Simulation summary

r²SCAN+rVV10 predicts that PtCuAl3 [P3m1] has a formation energy of -0.64 eV atom⁻¹.
r²SCAN+rVV10 gives trigonal Ga2HfS4 [P-3m1] a formation energy of -1.22 eV atom⁻¹.
DFT-r2SCAN predicts that orthorhombic LiSiON [Iba2] has a formation energy of -2.02 eV atom⁻¹.
DFT-r2SCAN predicts that tetragonal La2Ir5PbB2 [P4/mbm] has a formation energy of -0.48 eV atom⁻¹.
r²SCAN+rVV10 predicts that monoclinic CdV2O5Cl2 [C2/m] has a formation energy of -2.14 eV atom⁻¹.
DFT-r2SCAN gives monoclinic Co2V3O10 [C2] a formation energy of -2.06 eV atom⁻¹.
r²SCAN+U predicts that monoclinic Li3Ni2NbO6 [C2/m] has a formation energy of -2.19 eV atom⁻¹.
r²SCAN+U predicts that cubic Fe2Sc3Al3O12 [Ia-3d] has a formation energy of -3.11 eV atom⁻¹.
DFT-PBE predicts that orthorhombic Tl2Cu2SnS4 [Ibam] has a formation energy of -0.32 eV atom⁻¹.
DFT-PBE gives trigonal NaCr2F6 [P-31c] a formation energy of -2.54 eV atom⁻¹.
BEEF-vdW predicts that hexagonal KBaSb [P63/mmc] has a formation energy of -0.83 eV atom⁻¹.
DFT-r2SCAN gives LiMgFeF6 [P-31c] a formation energy of -3.14 eV atom⁻¹.
DFT-PBE gives Mn3Fe2CoAs3 [Amm2] a formation energy of -0.19 eV atom⁻¹.
DFT-r2SCAN predicts that cubic MgAuSb [F-43m] has a formation energy of -0.48 eV atom⁻¹.
DFT-r2SCAN predicts that orthorhombic La2HgZrO6 [Pnnm] has a formation energy of -3.04 eV atom⁻¹.
DFT-r2SCAN gives tetragonal Ba2Mn2CuAlP4 [P42/nmc] a formation energy of -0.96 eV atom⁻¹.